Computed values

Within rVV10, Ga₂I₃Br (C2, #5) is found to have a K_0 of 13 GPa.

Within r²SCAN, magnesium aluminate spinel (Fd3̄m, #227) (+1.2% uniaxial strain along [111]) is found to have a frequency of the lowest Γ-point optical mode (negative values denote imaginary frequencies) of 260.9 cm^-1, a mean clamped-ion dielectric constant of 2.908, an orientationally averaged refractive index in the long-wavelength limit of 1.705 and a signed birefringence (n_ε − n_ω) of 0.007. As measured, unstrained MgAl2O4 (Fd-3m) has an electronic permittivity of 3 (from n squared). As measured, unstrained MgAl2O4 (cubic spinel, Fd-3m) has a refractive index of 1.72 (ceramic).

CdHgS2 (P-4m2) was studied in LDA (remark: doubtful: the gap is so narrow that the bands may be crossed or inverted), where its theoretical VBM–CBM gap equals 0.06 eV.

Within HSE06, tungsten difluoride dioxide (Cmcm, #63) is found to have a theoretical direct band gap of 5.526 eV.